Within LDA, monoclinic iron nickel sulfide (FeNiS4) (P2/m) (-0.5% uniaxial strain parallel to [100]) is found to have a lattice constant a of 4.423 Å, a lattice constant b of 3.394 Å, a lattice constant c of 5.367 Å, a density of 5.006 g/cm³, a mean distance to the nearest neighbour of 2.181 Å and a shortest distance from S to its first shell of neighbours of 2.110 Å.
monoclinic Si5GeN8 (Pm) was studied in GGA-PBE, where its lattice constant a equals 7.718 Å, its lattice constant b equals 2.955 Å, its lattice constant c equals 7.741 Å, its density equals 3.523 g/cm³, its mean distance to the nearest neighbour equals 1.750 Å and its β of the conventional cell equals 119.8 °.